Computed values

Compound & Space group & System & Method & Remark & Result \\
\hline
Cu$_2$GeS$_2$Se & Imm2 & Sn substitutional on Ge, site fraction 1/5 & r2SCAN+D3(BJ)-ATM & - & density of states within about 0.4 eV of the Fermi level 0.077 states/eV per atom \\
PtIr$_6$Fe & P4/mmm & - & HISS & - & density of states within about 0.4 eV of the Fermi level 0.585 states/eV per atom; spin polarisation near the Fermi level 2.67 %; largest spin moment on one atom 3.717 μB \\
YSi2 & P6/mmm & Pt substituting for Si, 1 in 16 & r2SCAN & - & density of states within about 0.4 eV of the Fermi level 0.407 states/eV per atom \\
SnAu$_2$BaSb & I-4m2 & neutral Sb-on-Sn antisite defect, calculated in a cell of 25 atoms & r2SCAN & - & density of states within about 0.4 eV of the Fermi level 0.387 states/eV per atom \\
La$_6$C$_2$BiSb & Fm-3m & - & PBEsol & - & volume 27.1 Å³/atom \\
In$_2$CuLa & Cmcm & - & r2SCAN+SOC & - & volume 23.6 Å³/atom \\
AlGa$_2$As$_3$ & C222$_1$ & Si substitutional on Ga (site 1 of 2), site fraction 1/8 & HSE06 & doubtful: it includes the strain energy of another functional's geometry & substitution energy 1.89 eV \\
Ca2HgBr6 & C2/m & sheet, 2 layers & rVV10 & - & calculated smallest direct gap 1.935 eV \\
(100) NiIrY$_2$ surface & P2$_1$/m & 15.6 Å thin film & PBEsol & - & work function 2.88 eV \\
Ti2Ir3Sn2 & R3m & (11-20) surface, 6.6 Å film & HSE06 & - & density of states within about 0.2 eV of the Fermi level 0.275 states/eV per atom \\
ordered In$_{0.375}$Ga$_{0.5}$Al$_{0.125}$As & Amm2 & neutral missing In atom (site 2 of 3), relative to the pure elements, supercell of 32 atoms & LDA & doubtful: it includes the strain energy of another functional's geometry & formation energy 3.30 eV \\
Pt2Sn3 & R-3c & - & SG4 & doubtful: it includes the strain energy of another functional's geometry & formation energy -0.48 eV/atom \\
Sr3In4Ge2 & C2/m & (110) surface, 12.9 Å film & r2SCAN & - & mean distance to the nearest neighbour 2.893 Å; distance between the film's outermost nuclei 11.67 Å; shortest distance between two atoms 2.610 Å \\
NbTa$_4$C$_4$ & I4/m & - & r2SCAN+SOC & - & volume 12.1 Å³/atom \\
ZnBaP$_2$O$_7$ & P-1 & Lu substitutional on Ba, site fraction 1/4 & HSE06 & doubtful: the cell isn't fully relaxed & calculated widest gap near the Fermi level 3.623 eV; calculated gap between filled and empty levels 1.611 eV; net spin moment of the cell 1 μB; largest spin moment on one atom 0.106 μB \\
Cu2HgGeSe2Te2 & Fmm2 & - & r2SCAN & - & formation energy -0.21 eV/atom \\
RhNbSi & Pnma & Co substitutional on Rh, site fraction 1/8 & r2SCAN & - & lattice constant a 6.388 Å; lattice constant b 3.735 Å; lattice constant c 7.273 Å; mean distance from the doped site to its 4 nearest neighbours 2.348 Å; change in volume per atom -1.159 % \\
Mg2La3In & P4/mmm & (101) surface, 14.8 Å film & optB86b-vdW & doubtful: it includes the strain energy of another functional's geometry & surface energy 1.00 J/m2 \\
Mg2Zn5O7 & C2/m & - & vdW-DF2 & - & calculated widest gap near the Fermi level 2.003 eV; calculated gap between filled and empty levels 2.003 eV \\
HfCdCu$_2$S$_4$ & Fmm2 & - & vdW-DF & - & hole mass (harmonic mean over directions) 1.360 m_e \\
GaAg$_5$Ba$_6$ & C2/m & neutral missing Ag atom (site 1 of 3), relative to the pure elements, supercell of 24 atoms & HSE06 & doubtful: it includes the strain energy of another functional's geometry & formation energy 0.49 eV \\
(11-20) GaPt$_3$Sc$_4$ surface & R-3m & 6.9 Å thin film & HSE06 & - & work function 3.71 eV \\
CsH2N & - & (110) film, about 10 Å thick (on the ordered crystal's own axes), with Li for the outermost H & HSE12 & - & electron affinity 0.97 eV \\
Ca2MgS3 & Immm & (010) surface, 13.8 Å film & r2SCAN+D3(BJ) & - & ionization energy 5.18 eV \\
BeSr$_3$N$_2$O & P4/mmm & - & r2SCAN & - & lattice constant a 3.771 Å; lattice constant c 8.460 Å \\
TiIrCo4 & F-43m & Cu substituting for Co, 1 in 16 & rMS-RPBEl & doubtful & density of states within about 0.4 eV of the Fermi level 0.997 states/eV per atom; spin polarisation near the Fermi level -49.17 %; net spin moment of the cell 23.36 μB; largest spin moment on one atom 1.699 μB \\
SrScIn & P4/nmm & (100) surface, 9.8 Å film & PBEsol & - & surface energy 0.92 J/m2 \\
ordered Ga$_{0.375}$Al$_{0.625}$P & Amm2 & neutral H interstitial, calculated in a cell of 32 atoms & HSE06 & - & calculated widest gap near the Fermi level 1.343 eV; calculated gap between filled and empty levels 0.000 eV \\
(010) FeMnSc$_2$CGe$_2$ surface & Cm & 9.2 Å thin film & BLYP & - & density of states within about 0.2 eV of the Fermi level 0.732 states/eV per atom; spin polarisation near the Fermi level -1.34 %; largest spin moment on one atom 2.406 μB \\
PdLiH & P4/mmm & - & HISS & - & density of states within about 0.4 eV of the Fermi level 0.109 states/eV per atom \\
(110) AlZnCuPd surface & P4mm & 6.4 Å thin film & LDA & - & work function 4.73 eV \\
OsCsNO$_3$ & Pnma & F substitutional on O (3-fold site), site fraction 1/12 & GAM & - & net spin moment of the cell 1 μB; largest spin moment on one atom 0.543 μB \\